Calculated properties

Crystal, Space group, System, Theory, "Adsorption energy of F by a learned potential, on a structure that it relaxed and DFT didn't [eV]"
Al8W5, I4/m, "(231) facet, slab: large", "learned potential, on a structure that it relaxed and DFT didn't", -1.54
Au4C3Ti4, R-3m, (11-20) facet, "learned potential, on a structure that it relaxed and DFT didn't", -2.51
AuBN2Pd2Ti3, P-3m1, (11-20) facet, "learned potential, on a structure that it relaxed and DFT didn't", -2.50